Calculated properties

Q: What does PBE+D2 give for ScBN2 (No. 187) (on the lattice of AlBN2)?
A: The average DOS within approximately ±0.2 eV of the Fermi level is 0.434 states/eV per atom and the mean Fermi velocity ⟨v_F⟩ is 2.405 10⁵ m/s.

Q: What does GGA-PBEsol give for Dy2IrNi (No. 225) (+0.5% uniaxial strain along [001]) (remark: doubtful: the cells may be in different spin or electronic states, so their differences needn't come from the stated change)?
A: The average DOS within approximately ±0.2 eV of the Fermi level is 3.194 states/eV per atom, the mean Fermi velocity ⟨v_F⟩ is 1.059 10⁵ m/s, the electron spin polarization in an energy window around E_F is -85.54 %, the strain-induced change in total energy is -29.80 meV per atom and the applied uniaxial stress (σ > 0 for tension) is -0.407 GPa.

Q: What does r²SCAN give for Zr3Mo2N5 (No. 166)?
A: The average DOS within approximately ±0.2 eV of the Fermi level is 0.470 states/eV per atom.

Q: What does LDA give for Bi2Pd (I4/mmm) (-1.2% uniaxial strain along [110])?
A: The average DOS within approximately ±0.2 eV of the Fermi level is 0.394 states/eV per atom, the mean Fermi velocity ⟨v_F⟩ is 9.162 10⁵ m/s, the strain-induced change in total energy is 0.770 meV per atom and the applied uniaxial stress (σ > 0 for tension) is -0.758 GPa.

Experiment gives Mn3AlC (Pm-3m) an ordered moment of 1.25 μB (perovskite type, for Mn).
Task: estimate the LDA result for Mn3AlC (No. 221).
Answer: average DOS within approximately ±0.2 eV of the Fermi level 0.805 states/eV per atom, electron spin polarization in an energy window around E_F -18.02 % and maximum site-projected spin moment 0.996 μB

Task: estimate the GGA-PBE result for HfZrAs3Se (No. 99) (+1% biaxial strain in the (110) plane).
Answer: average DOS within approximately ±0.2 eV of the Fermi level 0.194 states/eV per atom, strain-induced change in total energy 3.070 meV per atom and mean biaxial stress (tension positive) 2.351 GPa

Task: estimate the GGA-PBEsol result for GaPt7 (Fm-3m) (on the lattice of LiPt7).
Answer: average DOS within approximately ±0.2 eV of the Fermi level 1.086 states/eV per atom

Task: estimate the revPBE+D3(BJ) result for L10 AuCu (+2% biaxial strain in the (001) plane).
Answer: average DOS within approximately ±0.2 eV of the Fermi level 0.312 states/eV per atom and mean Fermi velocity ⟨v_F⟩ 11.52 10⁵ m/s

Task: estimate the GGA-PBE result for Ta3NbC4 (No. 25) (on the lattice of Ta3NbN4).
Answer: average DOS within approximately ±0.2 eV of the Fermi level 0.754 states/eV per atom

Q: What does r²SCAN give for Ru2IrNi (No. 156)?
A: The average DOS within approximately ±0.2 eV of the Fermi level is 0.986 states/eV per atom.

Q: What does GGA-PBEsol give for C54 TiSi2 (Fddd) (+1.5% biaxial strain in the (001) plane)?
A: The average DOS within approximately ±0.2 eV of the Fermi level is 0.372 states/eV per atom.

Task: estimate the GFN1-xTB (tight binding) result for Ge3C (No. 156) (+1.6% biaxial strain in the (0001) plane, other dimensions held).
Answer: average DOS within approximately ±0.2 eV of the Fermi level 0.141 states/eV per atom, strain-induced change in total energy 6.126 meV per atom and mean biaxial stress (tension positive) 3.095 GPa